Computed values

Task: estimate the harmonic transition-state theory on r2SCAN+rVV10//rev-vdW-DF2 result for the reaction Ru(cymene)* → Ru(cyclo[C(CH(CH3)2)CHCHC(CH2)CHCH])* + H* on Ru(0001) (cymene: p-cymene) (remark: the same calculation in rev-vdW-DF2 missed its lab check on barriers; an adsorbate's ring lies on the surface, and has nearly left its metal).
Answer: log10 k_b (s⁻¹ per site, unit coverages) at 300 °C -0.2

Q: What does ωB97M-V/SMD//B3LYP-D4 with no outer waters give for [GeF(H2O)2]⁺ dissolved in water (trigonal pyramidal, singlet)?
A: The Wiberg index for the germanium–fluorine bond is 0.67 and the Ge–OH₂ bond order (Wiberg) is 0.45.

Task: estimate the r2SCAN+rVV10 with HSE06 band edges result for Mg on Mo's site in 2H-MoTe2 (P63/mmc) (in the growth that favours it most, with chemical potentials relative to the elements of -1.96 eV for Mg and -0.73 eV for Mo) (remark: the defect may not keep this charge in a larger cell; not checked against measurements).
Answer: formation energy E_f of the defect with charge +2 for a Fermi level at the top of the valence band 3.26 eV

Q: What does HSE06 ΔSCF give for an O atom (bonded to 2 Al at 1.82 to 1.90 Å and 2 Ga at 2.17 to 2.20 Å; 5.0 Å from the defect's centre; 1.2 Å into the amorphous Al2O3 from the interface) at interstitial H (charge +1; 0.5 Å into the amorphous Al2O3 from the interface) in a stack of amorphous-Al2O3/β-Ga2O3(-201) stack (remark: atoms' shifts narrowly missed their lab check; one small model of the interface; the glass has partly ordered; includes this model's interface dipole)?
A: The ΔE_B(O 1s) relative to the mean line in defect-free β-Ga2O3 is 0.55 eV.

Task: estimate the DFT-PBEsol result for a Ti vacancy in a stack of monoclinic HfO2(010) between TiN(001) electrodes with 7.5 more O per nm² (4.4 Å inside the electrode from interface 1, at a site bonded to 6 N, 9.4×10¹³ per cm²) (remark: one site in one model; only its sign was checked against measurements).
Answer: ΔΦ_B,n (> 0 when the effective work function increases) 0.03 eV

Task: estimate the r2SCAN+rVV10 result for the band of the rock of CH3 bonded to Al and Rh (the higher in wavenumber of 2 such; one mode per cell) at the reacting site after the step AlMe3 → AlMe2* + Me* on clean (111) surface of rhodium (1.0 nm² cell) (remark: not checked against measurements; the product may have lower forms).
Answer: out-of-plane IR intensity per cell 0.0 km/mol

Q: What does RPBE//rev-vdW-DF2 give for the loss of one H atom from adsorbed CH3CH(CH3)OH to the Mo(110) surface, leaving CH3CH(CH2)OH* and H*, at a CH2CHCH2 precoverage of 2.7 per nm² (1.12 nm² cell) (remark: the reactant is unbound in this method, so this means little)?
A: The activation barrier relative to the adsorbed reactant is 1.25 eV.

Q: What does r2SCAN with a full core hole give for an O atom (of a hydroxyl; neighbours Ga at 1.91 Å (which has 4 O), Ga at 1.95 Å (5 O); H at 0.992 Å; 0.99 Å from the defect) at interstitial H (charge +1; as a hydroxyl; nearest metals Ga at 2.3 Å, Ga at 2.5 Å, Ga at 2.6 Å, Ga at 2.7 Å and Ga at 2.9 Å) in indium gallium oxide (amorphous, 1 In per 5 Ga) (1 eV broadening, energy scale calibrated to ZnO's measured peak) (remark: not checked against measurements; a learned potential made the glass)?
A: The maximum cross-section σ_max of the 1st of 3 O K-edge absorption peaks is 1.27 Mb, the σ_peak (O K-edge, 2nd of 3 peaks) is 1.05 Mb and the O K-edge XANES peak cross-section (peak 3 of 3) is 0.95 Mb.

Q: What does rev-vdW-DF2 give for the reaction Ir(Cp)* → Ir(cyclo[CCHCHCHCH])* + H* on Ir(100)?
A: The TS C···H distance (bond cleavage) is 1.51 Å, the abs(ν_imag) at the TS, rigid slab is 829 cm^-1, the q_ads(TS), net Bader charge is -0.10 e and the ZPE difference between transition state and initial state is -0.21 eV.

Task: estimate the r2SCAN ΔSCF on r2SCAN+rVV10 geometries result for an In atom (in C2H6InO3; bonded to 2 C, and to 2 O of the surface) of the adsorbed product of the step O-InMe2* + O3 → O-InMe(CH2-OOOH)* (earlier: InMe3 binds at O-H and loses Me as CH4) on hydroxylated bixbyite In2O3(111), with 3.4 bridging OH per nm² (coverage 0.56 per nm²) (remark: not checked against measurements; the product may have lower forms).
Answer: In 3d5/2 CLS w.r.t. In bound to 3 C in gaseous Me3In -1.26 eV, initial-state effect on the In 3d5/2 BE shift, referenced to In with 3 C neighbours in gas-phase trimethylindium -0.07 eV and In 3d5/2 final-state shift ΔE_fs, referenced to In bonded to 3 C in the free TMIn molecule -1.19 eV

Q: What does HSE06+D3(BJ)//r2SCAN+rVV10 give for the Sb_6 cluster on a 1T-PtSe2 monolayer (unreacted with the surface) (remark: the same calculation in r2SCAN+rVV10 missed its lab check; the flat form isn't level)?
A: The energy difference between heaped or upright and flat-lying structures (former minus latter) is -1.67 eV.

Task: estimate the DFT-r2SCAN result for BeO (P63mc) (wurtzite structure, in shear on (0001) along [1-100], other stresses relaxed).
Answer: interatomic distance of the most elongated Be-O neighbor pair at 17.5% applied shear strain 1.727 Å, interatomic distance of the most elongated Be-O neighbor pair at 21% applied shear strain 1.748 Å, interatomic distance of the most elongated Be-O neighbor pair at 24.5% applied shear strain 1.772 Å, interatomic distance of the most elongated Be-O neighbor pair at 28% applied shear strain 1.789 Å and interatomic distance of the most elongated Be-O neighbor pair at 31.5% applied shear strain 1.762 Å